Simulation summary

compound; space group; case; theory; remark; isotropic part of the ²⁹Si hyperfine tensor [MHz]; A_dip(²⁹Si) (A∥ = A_iso + 2A_dip) [MHz]
4H-silicon carbide; -; Pt dopant on a Si site, 4H polytype, charge 0, spin 1, on the hexagonal site of Si, about Cs symmetry, nucleus: Si with 4 C at 1.85 to 1.89 Å, 3.13 Å from the atom with the most spin, mean of 2 alike; HSE06 hybrid DFT; "the ground state is unsure; the isotropic part lacks core polarization"; -8.87; -0.70
zircon-type ZrSiO4; -; P dopant on a Si site, charge -2, spin 1/2, about C1 symmetry, nucleus: Si with 4 O at 1.66 to 1.74 Å and 1 P at 2.45 Å, 2.45 Å from the atom with the most spin; PBEsol on HSE06 geometries; "this charge is never the stable one; the isotropic part lacks core polarization"; -38.8; -4.13
silicon-I; -; Au–Se complex (Au_Si–Se_Si), charge 0, spin 1/2, about Cs symmetry, nucleus: Si with 3 Si at 2.32 to 2.33 Å and 1 Au at 2.35 Å, 2.35 Å from the atom with the most spin; DD-PBE0 on HSE06 geometries; "sensitive to the k-mesh; the isotropic part lacks core polarization"; 17.8; 0.50
sinoite (disilicon dinitride oxide); -; C–N complex (C_N–N_O), charge +1, spin 1/2, about C1 symmetry, nucleus: Si with 1 O at 1.64 Å, 2 N at 1.70 to 1.71 Å and 1 C at 2.02 Å, 3.15 Å from the atom with the most spin; r²SCAN on HSE06 geometries; the isotropic part lacks core polarization; -73.8; -9.63
β-silicon nitride; -; B–Mg complex (B_Si–Mg_Si), charge 0, spin 1/2, about C1 symmetry, nucleus: Si with 4 N at 1.70 to 1.92 Å, 2.72 Å from the atom with the most spin; r²SCAN on HSE06 geometries; the isotropic part lacks core polarization; -44.7; -4.17
low quartz (silica); -; B–S complex (B_Si–S_O), charge 0, spin 1/2, about C1 symmetry, nucleus: Si with 3 O at 1.61 Å and 1 S at 2.09 Å, 2.09 Å from the atom with the most spin; PBEsol on HSE06 geometries; the isotropic part lacks core polarization; 27.0; -0.47
cubic boron nitride; F-43m; Si–vacancy complex (Si_B–V_B), charge -1, spin 1/2, about Cs symmetry, nucleus: Si with 4 N at 1.62 to 1.74 Å, part of the defect, 3.97 Å from the atom with the most spin; r²SCAN on HSE06 geometries; the isotropic part lacks core polarization; -1.32; -0.64
HfSiO4; I41/amd; La on Hf's site, charge 0, spin 1/2, about C1 symmetry, nucleus: Si with 4 O at 1.61 to 1.66 Å, 2.85 Å from the atom with the most spin; PBEsol on HSE06 geometries; "the defect's images may have set the spin's place; the isotropic part lacks core polarization"; 10.8; -0.46
zinc-blende SiGe; -; B–F complex (B_Ge–F_i), an ordered alloy, charge -1, spin 1/2, about Cs symmetry, nucleus: Si with 4 Ge at 2.38 to 2.40 Å, 5.54 Å from the atom with the most spin, mean of 2 alike; r²SCAN on HSE06 geometries; "this charge is never the stable one; probably depends on the cell's size; the isotropic part lacks core polarization"; -30.3; -2.24